Computed values

diselenium pentoxide (Se<sub>2</sub>O<sub>5</sub>) [P2<sub>1</sub>/c], fluorine atom occupying an oxygen lattice site (FO)
functional: the study of a defect in HSE06 (with r²SCAN+rVV10's lattice and size correction)
defect's acceptor level by HSE06, above the valence-band top: 1.93 eV
defect's deepest level by HSE06, from the nearer band edge: 1.93 eV
dopant donor level below the conduction-band bottom, by HSE06: 2.90 eV